Calculated properties

formula; system; theory; remark; Si 2p3/2 XPS peak position on a binding-energy scale zeroed at the adsorbate-free surface's vacuum level and calibrated with one measured line [eV]; Si 2p3/2 binding energy shift relative to the substrate peak [eV]; Si 2p3/2 initial-state shift vs. the substrate line [eV]; screening component of the substrate-referenced silicon 2p3/2 binding-energy shift [eV]
Si(100)-(2×1) with the dangling bond of every dimer atom saturated by one H; "surface Si atom (bonded to 3 Si, and to Hf of the adsorbate; level with the adsorbate-free surface's top heavy atom) beside the adsorbed product of the step Si-H* + HfCl4 → Si-HfCl3* + HCl, adsorbed at an areal density of 0.85/nm²"; r2SCAN ΔSCF on r2SCAN+rVV10 geometries; "its lab check passed, but had no case like this; the product may have lower forms"; 103.64; -0.21; -0.28; 0.07
am-SiO2 with a surface concentration of 4.1 Si-CH3 moieties per nm²; "surface Si atom (bonded to 2 O and C, and to O of the adsorbate; 1.8 Å below the adsorbate-free surface's top heavy atom) beside reacted benzaldehyde (turned into C8H9O (with CH3 from the slab, on Si)), adsorbed at an areal density of 0.69/nm²"; r2SCAN ΔSCF on r2SCAN+rVV10 geometries; "its lab check passed, but had no case like this; one small patch, and a learned potential made the glass; other products may be lower"; 107.00; -1.09; -0.92; -0.17